Computed values

Within r²SCAN on HSE06 geometries, vanadium at the aluminum position in wurtzite AlN (charge -1, spin 3/2, about C1 symmetry, nucleus: V with 4 N at 2.06 to 2.11 Å, part of the defect and with the most spin) (remark: not checked against measurements; the sign means little, as η is near 1) is found to have a ⁵¹V quadrupolar coupling constant of 5.48 MHz.